AgRbS3 (C2/c); DFT-PBEsol; energy of formation -0.43 eV per atom
Sb2Zn (P4_32_12); DFT (LDA) (remark: doubtful: it includes the strain energy of another functional's geometry); energy of formation 0.03 eV per atom
Al2As3In2Sb (Amm2); WC (remark: doubtful: it includes the strain energy of another functional's geometry); energy of formation -0.26 eV per atom
FeSi2Zr2 (P4/mbm); BEEF-vdW (remark: doubtful: it includes the strain energy of another functional's geometry); energy of formation -0.72 eV per atom